Computed values

* HfZrO4 (HZO) (Pc, #7), complex of tungsten at the hafnium position and a missing zirconium atom, polar orthorhombic phase, Hf and Zr in alternate (001) planes, charge -3, spin 1/2, about C1 symmetry, nucleus: Zr with 7 O at 2.04 to 2.25 Å, 3.47 Å from the atom with the most spin: PBEsol on HSE06 geometries (remark: not checked against measurements) ⁹¹Zr quadrupole coupling constant CQ 17.3 MHz
* baddeleyite (zirconia), complex of silicon at the zirconium position and tantalum at the zirconium position, charge 0, spin 1/2, about C1 symmetry, nucleus: Zr with 7 O at 2.04 to 2.28 Å, 3.47 Å from the atom with the most spin: hybrid DFT (HSE06) (remark: not checked against measurements; this charge is never the stable one) ⁹¹Zr quadrupole coupling constant CQ -18.4 MHz, η 0.75